Crystal & Symmetry & System & Method & Remark & Result \\
\hline
am-InGaZnO$_{4}$ & - & Zn atom (bonded to 4 O; 3.99 Å from the defect) at interstitial H (charge +1; as a hydroxyl; nearest metals Ga at 2.5 Å, In at 2.6 Å, In at 2.7 Å, In at 2.9 Å and Ga at 2.9 Å) & DFT-r2SCAN & not checked against measurements; a learned potential made the glass; includes a lasting rearrangement of the glass; without the cell's charged background, about 0.2 eV higher per unit of positive charge; with the core hole its sign may differ & initial-state Zn 1s core-level binding energy shift relative to the Zn average in the defect-free film -0.41 eV; initial-state contribution to the Zn 1s binding energy shift, referenced to the same atom with no defect present 0.01 eV \\
amorphous gallium-zinc oxide (1:1 Ga:Zn) & - & O atom (of a hydroxyl; neighbours Ga at 1.86 Å (which has 4 O), Zn at 2.14 Å (5 O); H at 0.979 Å; 0.98 Å from the defect) at interstitial H (charge -1; as a hydroxyl; nearest metals Ga at 2.3 Å, Zn at 2.5 Å, Zn at 2.8 Å, Zn at 2.9 Å and Zn at 3.0 Å) & DFT-r2SCAN & such values missed their lab check; a learned potential made the glass; metals trap two of the electrons, and in HSE06 such forms are almost never as stable as charge +1; includes a lasting rearrangement of the glass & ¹⁷O quadrupolar coupling constant C_Q 6.80 MHz; η$_{Q}$ 0.67 \\
diamond cubic Si & Fd-3m & C on Si's site next to interstitial F, in its lowest form at each charge & DFT-HSE06 & - & formation energy change ΔE$_{form}$ at the VBM for defect charge +1 and a -1.5% hydrostatic change in cell volume -115 meV; formation energy change ΔE$_{form}$ at the VBM for defect charge +1 and a +1.5% hydrostatic change in cell volume 110 meV; strain-induced change in formation energy of the defect in charge state +1 with the Fermi level at the valence band maximum, most favourable orientation, (001) biaxial strain of -2% -125 meV; strain-induced change in formation energy of the defect in charge state +1 with the Fermi level at the valence band maximum, most favourable orientation, (001) biaxial strain of +2% 309 meV; formation energy at -1% strain under [110] uniaxial stress relative to the unstrained crystal, charge state +1, energetically most favourable orientation, Fermi level at the valence band maximum -18 meV; formation energy at +1% strain under [110] uniaxial stress relative to the unstrained crystal, charge state +1, energetically most favourable orientation, Fermi level at the valence band maximum 29 meV \\
the gas-phase dissociation IrHF3⁺ → IrHF2⁺ + F & - & - & ωB97M-V//ωB97X-D3(BJ) & not checked against measurements & D(0 K) 2.99 eV \\